At the PW6B95-D3(BJ)//ωB97X-D3(BJ) level, the gas-phase abstraction Cu(iPr-amd) + OH → Cu(CH3CH(CH3)NC(CH2)NCH(CH3)CH3) + H2O (iPr-amd: N,N'-diisopropylacetamidinate) (remark: the same calculation in ωB97M-V missed its lab check on activation energies) shows a ΔH‡(298 K) relative to separated reactants on the doublet surface of -64.2 kJ mol⁻¹.
At the HSE level, Hf on Ga's site in zinc-blende GaAs (F-43m) (net spin 0 μB at charge +1 and 1 μB at charge 0) (remark: such barriers missed their lab check, and real ones can be far lower) shows an E$_b$,n (classical, CC diagram, q = +1 before capture) of 0.00 eV and a Marcus activation energy for electron capture by the defect in charge state +1 of 0.00 eV.